First-principles data

When Fe2Co4AlSi (iron cobalt aluminum silicide) (P4/mmm, no. 123) is calculated with DFT-PBE, the largest atom-resolved magnetic moment is 2.82 Bohr magnetons, the saturation magnetization is 1.37 T, the modulus of the electron spin polarization P(E_F) is 23 % and the energy of the lowest non-ferromagnetic order relative to the ferromagnetic state is 91 meV per magnetic atom. As measured, Co2FeAl0.5Si0.5 (alloy, Heusler, Fm-3m) has a saturation moment per atom of 1.38 μB (epitaxial film, SQUID magnetometry).
We ran DFT-r2SCAN on the Ir-Pt-Zn compound IrPt3Zn4 (I4/mmm, no. 139) and found that its modulus of elasticity in shear is 58.5 GPa and its tensile modulus is 160 GPa.